Yb-Zn-Pb compound YbZnPb [P6₃mc], (101̄0) surface plane, film thickness 8.1 Å
functional: DFT (r2SCAN)
remark: doubtful
mean density of states in a window of roughly ±0.2 eV centred on EF: 2.069 states/eV per atom